Calculations on an indium atom occupying a zinc lattice site (next to 4 Se) in trigonal MgZn3S2Se2 (P3m1) (site fraction 1/12) with TPSS (remark: doubtful: the moment doesn't fit the electron count, so bands are partly filled on this k-mesh) yield a total spin moment per cell of 0.668 Bohr magnetons and a maximum atom-resolved spin moment of 0.153 Bohr magnetons.